At the r²SCAN-D4//ωB97X-D3(BJ) level, neutral loss of SH on electron ionization of gaseous Ge(SH)3 (products: Ge(SH)2⁺ + SH + 2 e⁻) (remark: not checked against measurements) shows a 0 K thermochemical threshold energy of 10.29 eV. At the ωB97M-V//ωB97X-D3(BJ) level, the gas-phase ion-pair formation e⁻ + Mg(allyl) → Mg⁺ + allyl⁻ + e⁻ (remark: not checked against measurements) shows a 0 K thermochemical threshold energy of 7.59 eV.